DFT results

monoclinic HfO$_{2}$, complex of a Nb dopant on a Hf site and a C dopant on an O site, charge +2, spin 1/2, on the O site with 3 Hf at a mean 2.08 Å, about C1 symmetry, nucleus: O with 1 Nb at 2.13 Å and 3 Hf at 2.13 to 2.33 Å, 2.76 Å from the atom with the most spin
functional: DFT-HSE06
principal ¹⁷O hyperfine value (smallest in size): -3.09 MHz
principal ¹⁷O hyperfine value (middle in size): -3.31 MHz
principal ¹⁷O hyperfine value (largest in size): -11.6 MHz
core-polarization part of the isotropic ¹⁷O hyperfine coupling: 1.89 MHz

β-Ga2O3 in C2/m, Mg on Ga's site, on the 4i site with 6 O neighbours at a mean 2.00 Å, in the growth that favours it most, with chemical potentials relative to the elements of -5.22 eV for Mg and -3.57 eV for Ga
functional: r2SCAN with HSE06 band edges
remark: not checked against measurements
formation energy with Fermi level at valence band top (charge +1): 1.76 eV

a rearranged form of hydroxylated hexagonal La2O3(0001), with OH, after replacing 10.0 OH per nm² by Br, 1.20 nm² cell
functional: rev-vdW-DF2//r2SCAN+rVV10
remark: a rebuilt layer, which a real surface needn't reach
shift of the vacuum level from the unmodified surface (against the potential deep in the slab): 2.60 eV

diamond-cubic Ge in Fd$\bar{3}$m, complex of interstitial H and substitutional Si, at the measured lattice, charge 0, spin 1/2, about C3v symmetry, nucleus: Ge with 4 Ge at 2.44 to 2.45 Å, 8.41 Å from the atom with the most spin, mean of 3 alike
functional: DD-PBE0 on HSE06 geometries
remark: this charge is never the stable one; probably depends on the cell's size
net spin on the atom (in its Voronoi cell): 0.009 electrons

rock-salt PbS, interstitial Si
functional: DFT-HSE06
distance from the Si atom to its nearest neighbour, S (charge +4): 2.13 Å
distance from the Si atom to its nearest neighbour, S (charge +2): 2.14 Å

gas-phase reaction between WCl$_{5}$ and GeH$_{3}$ yielding WCl$_{4}$ and GeH$_{3}$Cl by abstraction
functional: ωB97X-D3(BJ)
Hirshfeld charge on the W in the first product: 0.48 e
Ge-Cl distance (new bond in the second product): 2.15 Å
Ge-Cl Mayer bond order (new bond in the second product): 1.01
Hirshfeld charge on the Ge in the second product: 0.33 e

the aqueous oxidation of the Ge-Si bond of Ge(SiH3)(OH)F-SiH3 (a cluster model of SiGe) by peracetic acid, 3 further explicit waters, etchant at 1 mol/L, multistep oxidation
functional: ωB97M-V/SMD//B3LYP-D4
remark: this method missed its lab check; ωB97M-V's barriers for Ge and SiGe are far above those from measured etch rates
Gibbs energy barrier at 25 °C (largest rise from the reactants or any minimum reached first): 68.6 kJ/mol
log10 of the Eyring rate per bond in s⁻¹ (25 °C, 1 mol/L of etchant): 0.8
log10 of the second-order Eyring rate constant per bond in L mol⁻¹ s⁻¹ (25 °C, dilute limit): 0.8

one Ar atom on free-standing monolayer 1H-MoS2 with two S vacancies, one in each face and as close as they can be, at the transition state for passing through
functional: r2SCAN+rVV10
remark: bonds of the sheet break open; new bonds form within the sheet
distance from the sheet's mid-plane: 0.02 Å
lateral distance from the defect's centre: 0.77 Å
Bader charge of Ar: -0.11 e
shortest distance from the guest Ar to the sheet's Mo: 2.47 Å
widening of the opening (mean in-plane move of the nearest atoms away from the guest): 0.77 Å
largest displacement of an atom of the sheet: 1.62 Å

reaction ZrCpCl2* + AlH3Cl* → ZrHCpCl2* + AlH2Cl* on Al-terminated D023-ZrAl3(110)
functional: harmonic transition-state theory on r2SCAN+rVV10//rev-vdW-DF2
remark: the same calculation in rev-vdW-DF2 missed its lab check on barriers
log10 of the forward rate constant in s⁻¹ (200 °C, per site at unit coverages): 2.0
log10 of the forward rate constant in s⁻¹ (300 °C, per site at unit coverages): 4.0
log10 of the forward rate constant in s⁻¹ (400 °C, per site at unit coverages): 5.4
log10 of the backward rate constant in s⁻¹ (300 °C, per site at unit coverages): -0.5

beta-Si$_{3}$N$_{4}$, complex of a C dopant on a Si site and an Al dopant on a Si site, net spin moment: 1 μB for charge -2, 0 μB for charge -3
functional: DD-r2SCAN
remark: the pair isn't bound at some charges; such values missed their lab check
emission width at 0 K (hole capture at charge -3): 0.86 eV

bare (11$\bar{2}$0)-oriented 4H-SiC, etch step CCl4(g) → CCl3 (on 1 Si) + Cl (on 1 Si), where the CCl3 is held only through its Cl, with no bond from its C to the surface (CCl4 breaking its C-Cl bond), simulation cell with a 1.07 nm² cross-section parallel to the surface
functional: r2SCAN+rVV10
remark: not checked against measurements
activation barrier (from the adsorbed state): 0.04 eV
transition-state energy (relative to the separated reactants): -0.82 eV
overall barrier (largest rise from any state to a later one): 0.04 eV

amorphous InGaZnO_x (In/Ga/Zn molar ratio 1/1/4), O atom (neighbours Ga at 1.82 Å (which has 4 O), Zn at 1.90 Å (3 O), Zn at 1.95 Å (4 O); 3.13 Å from the defect) at an O vacancy (charge 0; the missing O was bonded to 3 Zn; nearest metals Zn at 1.6 Å, Zn at 1.7 Å, Zn at 2.1 Å, Zn at 3.0 Å and Zn at 3.0 Å)
functional: DFT-r2SCAN
remark: not checked against measurements; a learned potential made the glass; with the core hole its sign may differ
initial-state O 1s binding-energy shift (relative to its element's mean in the defect-free film): -0.14 eV
initial-state O 1s binding-energy shift (relative to the same atom without the defect): 0.30 eV

SiH$_{2}$N(CH$_{3}$)$_{2}$–H bond-breaking step SiH$_{3}$N(CH$_{3}$)$_{2}$* → SiH$_{2}$N(CH$_{3}$)$_{2}$* + H* on Si-terminated CoSi$_{2}$(111) with 1.8 PF$_{3}$ nm⁻² preadsorbed, 1.12 nm² of surface per periodic cell
functional: optB88-vdW//rev-vdW-DF2
remark: the same calculation in rev-vdW-DF2 missed its lab check on clean surfaces' barriers; the clean surface was searched harder than the layer; the clean surface's value is doubtful
energy of the transition state less that on the clean surface, both relative to the gas: 0.13 eV

F occupying the oxygen site in underdense a-InGaZnO$_{4}$ (ρ = 4.75 g cm⁻³), site: O, original bonds: O–Ga 1.86 Å, O–Ga 1.89 Å, O–In 2.23 Å
functional: DD-PBE0
remark: a learned potential made the glass; not checked against measurements; one site in one model
Fermi level, counted upwards from the conduction band minimum, at which the ion takes two electrons and parts into a neutral O vacancy and a distant ion (charge +1): -0.16 eV

Ca/Sn co-doped zinc-blende AlN (25% Ca and 25% Sn, as fractions of cation sites), fully relaxed, single Al$_{24}$Ca$_{12}$Sn$_{12}$N$_{48}$ SQS
functional: r2SCAN+rVV10
volume per cation site: 26.24 Å³

amorphous InGaZnO_x (In/Ga/Zn molar ratio 4/1/1), O atom (bonded to 3 In; 2.47 Å from the defect) at an O vacancy (charge +2; the missing O was bonded to 3 In and 1 Ga; nearest metals Ga at 2.3 Å, In at 2.6 Å, In at 2.6 Å, In at 2.6 Å and Zn at 2.7 Å)
functional: DFT-r2SCAN
remark: such values missed their lab check; a learned potential made the glass
quadrupole coupling C_Q of ¹⁷O: 5.02 MHz
field-gradient asymmetry η: 0.38

the reaction SiIOCH(CH3)2* → CH3CH(CH3)O* + SiI* on Si-terminated C49-TiSi2(021) (axes a < c < b)
functional: harmonic transition-state theory on rev-vdW-DF2
remark: this method missed its lab check on barriers
log10 of the forward rate constant in s⁻¹ (200 °C): 8.6
log10 of the forward rate constant in s⁻¹ (300 °C): 9.3
log10 of the forward rate constant in s⁻¹ (400 °C): 9.7
log10 of the backward rate constant in s⁻¹ (300 °C, per site at unit coverages): 3.1

GaP in F$\bar{4}$3m, recoiling Ga atom, 144-atom simulation box at 0 K, individual trajectory at recoil energy 35.7 eV, 4 bonded P neighbours, impulse along [1 1 0.17] at 28° to the direction towards one of them, Ga atom 3.8 Å forward along the recoil axis and 0.5 Å off it
functional: HSE06 on r2SCAN geometries
remark: not checked against measurements; the atoms were still rearranging at a trajectory's end
energy stored in the relaxed damage: 7.69 eV

O diffusion along the Σ19 (331)[1-10] symmetric tilt grain boundary in fcc Cu
functional: DFT-PBEsol
remark: the same calculation in r2SCAN missed its lab check
migration barrier of the interstitial O (along [1-10]): 0.15 eV
migration barrier of the interstitial O (along [11-6]): 1.29 eV

non-crystalline In-Zn oxide of metal composition In:Zn = 1:2, O atom (bonded to 2 In and 2 Zn; 3.25 Å from the defect) at an O vacancy (charge 0; the missing O was bonded to 2 In and 2 Zn; nearest metals Zn at 1.5 Å, Zn at 1.6 Å, In at 2.3 Å, In at 2.6 Å and Zn at 2.9 Å)
functional: LAK on r2SCAN geometries
remark: such values missed their lab check; a learned potential made the glass
quadrupole coupling C_Q of ¹⁷O: -2.37 MHz

non-crystalline In-Zn oxide of metal composition In:Zn = 5:1, In atom (neighbours O at 2.06, 2.10, 2.11, 2.15 and 2.22 Å; nearest metal In at 3.14 Å; 2.58 Å from the defect) at interstitial H (charge +1; as a hydroxyl; nearest metals In at 2.6 Å, In at 2.6 Å, In at 2.6 Å, In at 2.8 Å and In at 3.4 Å)
functional: r2SCAN ΔSCF
remark: not checked against measurements; a learned potential made the glass; without the cell's charged background, about 0.2 eV higher per unit of positive charge
core-level In 3d binding-energy shift (relative to its element's mean in the defect-free film): -0.10 eV

rock-salt MgO, complex of interstitial H and a Sc dopant on a Mg site, charge-state-specific ground-state geometry
functional: DD-r2SCAN
remark: the pair may not be bound; not checked against measurements
transition level above valence band (+2/0): 5.16 eV
pressure coefficient of the transition level's height above the valence band (+2/0): 2 meV/GPa
pressure coefficient of the transition level's depth below the conduction band (+2/0): 63 meV/GPa

AlI3 adsorbed on Al/Co-terminated CoAl(110) precovered with 3.3 I per nm², 0.91 nm² cell
functional: rev-vdW-DF2
net Bader charge on the adsorbate: 0.08 e
work function change on adsorption: 0.46 eV
highest harmonic wavenumber of the adsorbate: 390 cm-1

N-covered Mo(211) at a coverage of 16.5 N atoms/nm², starting from the clean surface, reaction 1/2 N2(g) → N(surface), simulation cell with a 0.97 nm² cross-section parallel to the surface
functional: rev-vdW-DF2//r2SCAN+rVV10
remark: r2SCAN+rVV10 missed its lab check; a rebuilt layer, which a real surface needn't reach; its electronic state is in doubt; r2SCAN+rVV10's magnetism here may be an artefact
mean reaction energy (from zero up to this coverage): -1.29 eV
mean reaction energy (from 12.4 per nm² up to this coverage): -0.67 eV

TiN(001)/a-HfO$_{2}$/a-SiO$_{2}$/TiN(001) with 1.7 nm⁻² of excess O, Si atom (bonded to 3 O at 1.66 to 1.69 Å and 1 Ti at 2.87 Å; 1.1 Å from the defect's centre; 3.0 Å into the amorphous SiO2 from the electrode's outer plane) at an O vacancy (2.0 Å into the amorphous SiO2 from the electrode's outer plane) in a stack
functional: r2SCAN ΔSCF
remark: atoms' shifts narrowly missed their lab check; one small model of the interface; the stack has a lower, rebuilt form; the oxide's binding energies are probably too high
core-level Si 2p binding energy (from the Fermi level, calibrated to one measured line): 101.20 eV

GaN(10-10), with one OH on each top Ga and one H on each top N, after replacing 4.1 OH per nm² by F, reaction OH(surface) + HF(g) → F(surface) + H2O(g), 0.99 nm² cell
functional: HSE06//r2SCAN+rVV10
remark: not checked against measurements
mean reaction energy (from zero up to this coverage): -0.28 eV
mean reaction energy (from 2.0 per nm² up to this coverage): -0.28 eV

wurtzite ZnO, complex of an O vacancy defect and an Ag dopant on a Zn site, charge-state-specific ground-state geometry
functional: HSEsol
remark: not checked against measurements
transition level above valence band (+2/+1): 0.23 eV
pressure coefficient of the transition level's height above the valence band (+2/+1): -32 meV/GPa
pressure coefficient of the transition level's depth below the conduction band (+2/+1): 47 meV/GPa

reaction of H$_{3}$PO$_{4}$ with the indium silicate model compound In(OH)$_{2}$(H$_{2}$O)-OSi(OH)$_{3}$ to break the In–O bond under aqueous conditions, explicit solvation by 3 further H2O, 1 mol dm⁻³ etchant, mechanism in which the metal first coordinates the new ligand
functional: LC-ωPBE-D3(BJ)/SMD//B3LYP-D4
remark: this method missed its lab check; includes the metal's uptake of water; the metal may hold too few waters; forms with a further bridge, which can be much lower, were left out
Gibbs energy of the reactant complex relative to the separated reactants (25 °C): -59.9 kJ/mol
Gibbs energy of the first transition state relative to the separated reactants (In-O forms, 25 °C): -39.7 kJ/mol
Gibbs energy of the first intermediate relative to the separated reactants (with the bond whole and a new group other than water on the metal, 25 °C): -89.1 kJ/mol
Gibbs energy of the second transition state relative to the separated reactants (2 H transfers, 25 °C): -63.4 kJ/mol
Gibbs energy of the second intermediate relative to the separated reactants (with the bond whole and a new group other than water on the metal, 25 °C): -75.5 kJ/mol
Gibbs energy of the third transition state relative to the separated reactants (In-O breaks, 25 °C): -38.3 kJ/mol

P migration toward the interior of NiSi at its Ni/Si-terminated (111) facet, axis setting b < a < c, 1.3 P atoms nm⁻², from the most stable adsorption site to that in the 0–2.15 Å depth window
functional: RPBE on rescaled rev-vdW-DF2 geometries
remark: not checked against measurements; the saddle leads to a state with a displaced host atom
overall barrier (without zero-point energy): 3.29 eV

clean monoclinic WO$_{3}$(001), ordered monolayer of the phosphonic acid C6H2F5O3P (R-PO(OH)2 → RPO3H* + H*, R = pentafluorophenyl, H* on a surface anion), 1.84 × 10¹⁴ molecules/cm², 1 per cell
functional: BEEF-vdW on rev-vdW-DF2 geometries
remark: not checked against measurements; protons moved, so the layer isn't quite the equation's product
reaction energy per molecule (from the uncoated surface and the gas, negative if favourable): -1.66 eV

inward diffusion of O at the Al-terminated RuAl(100) surface, the most weakly bound atom of an adsorbed layer of 9.8 O atoms/nm² (7 per cell), with the others left on the surface, from its most stable site on the surface to that up to 2.15 Å deep
functional: rev-vdW-DF2 + harmonic transition-state theory
remark: not checked against measurements; the layer reconstructs the surface, and other reconstructions may be lower; a whole plane shifted sideways, so it may depend on the slab's size; rough, as the saddle is mainly a motion of other atoms; the saddle leads to a state with another adatom moved
log10 of the rate constant in s⁻¹ (200 °C): 1.7
log10 of the rate constant in s⁻¹ (300 °C): 3.7
log10 of the rate constant in s⁻¹ (400 °C): 5.1

isolated slab with 5 metal-atom layers built from bulk ferroelectric Pca21 Hf$_{0.5}$Zr$_{0.5}$O$_{2}$ in the (111) orientation, peroxide-forming O adatoms at a coverage of 1 per 45 Å² on each side, polar axis along [001], Hf and Zr on alternating planes
functional: r2SCAN+rVV10
remark: not checked against measurements; includes the effect of the field from its faces' net charge; it may have no barrier to the lower form; only metastable
energy above the lowest structure found for this film: 5 meV per cation